Computed values

Task: estimate the HSE06-D3//r²SCAN+rVV10 result for Si$_{2}$H$_{6}$/Ge(100)-(2×1) with OH and H on opposite ends of each dimer and every OH on the same side of the row (coverage 0.78 per nm², reacted: split into SiOH3 (with OH from the surface, on Ge) and SiH4 (unbound), 1 Si-H and 1 Si-Si bonds opened and 1 Si-H bond formed) (remark: not checked against measurements; other products may be lower).
Answer: reactive adsorption energy from the gas (negative if exothermic) -1.58 eV

Q: What does vdW-DF2 give for Zn(C2H5)2 adsorbate on the bare Nb(110) surface (coverage 0.81 per nm², reacted: split into ZnC2H5 (on Nb) and C2H5 (on Nb), 1 Zn-C bond opened) (remark: the same calculation in r2SCAN+rVV10 missed its lab check; other products may be lower)?
A: The reactive adsorption energy from the gas (negative if exothermic) is -1.69 eV.

Task: estimate the r²SCAN+rVV10 result for bis(cyclopentadienyl)ruthenium adsorbed on a bare Ru(10-10) slab (coverage 1.09 per nm², reacted: split into RuC10H9 (on Ru) and H (on Ru), 4 Ru-C and 1 C-H bonds opened) (remark: this method missed its lab check; other products may be lower).
Answer: reactive adsorption energy from the gas (negative if exothermic) -4.40 eV

Q: What does ωB97M-V//r²SCAN+rVV10 give for hexafluorobutadiene adsorbed on GaN(0001), with OH on three in four of the top Ga atoms and H2O on the rest (coverage 0.95 per nm², reacted: split into C4H2OF5 (with H2O from the surface, on O) and F (on Ga), 1 C-F bond opened) (remark: not checked against measurements; the slab has an unscreened polarization field; the surface is metastable, as it has a lower form; other products may be lower)?
A: The reactive adsorption energy from the gas (negative if exothermic) is -2.92 eV.

Task: estimate the RPBE-D3//r²SCAN+rVV10 result for CF3COOH adsorbed on bare monoclinic ZrO2(-111) (coverage 0.75 per nm², reacted: split into C2O2F3 (on Zr) and H (on O), 1 O-H bond opened) (remark: not checked against measurements; other products may be lower).
Answer: reactive adsorption energy from the gas (negative if exothermic) -2.21 eV

Q: What does HSE06-D3//r²SCAN+rVV10 give for Hf(NMe2)4 adsorbed on bare rutile GeO2(110) (coverage 0.93 per nm², reacted: split into HfC6H18N3 (on Ge and O) and C2H6N (on Ge), 1 Hf-N bond opened) (remark: not checked against measurements; depends on the slab's thickness; other products may be lower)?
A: The reactive adsorption energy from the gas (negative if exothermic) is -4.60 eV.

Task: estimate the rev-vdW-DF2 result for GaEt3 adsorbed on bare Ta(110) (coverage 0.81 per nm², reacted: split into GaC2H5 (on Ta), C2H5 (on Ta), C2H4 (on Ta) and H (on Ta), 2 Ga-C and 1 C-H bonds opened) (remark: the same calculation in r2SCAN+rVV10 missed its lab check; other products may be lower).
Answer: reactive adsorption energy from the gas (negative if exothermic) -4.48 eV

Task: estimate the RPBE-D3//r²SCAN+rVV10 result for hexafluorobutadiene adsorbed on bare MgO(100) (coverage 0.71 per nm², reacted: split into C4F5 (on Mg and O) and F (on Mg), 1 C-F bond opened) (remark: not checked against measurements; other products may be lower).
Answer: reactive adsorption energy from the gas (negative if exothermic) -2.61 eV

Q: What does HSE06-D3//r²SCAN+rVV10 give for hexafluoroacetylacetone (enol) adsorbed on bare β-Si3N4(0001) (coverage 0.67 per nm², reacted: split into C5HO2F6 (on N and Si) and H (on N), 1 O-H bond opened) (remark: not checked against measurements; the surface is metastable, as it has a lower form; other products may be lower)?
A: The reactive adsorption energy from the gas (negative if exothermic) is -8.32 eV.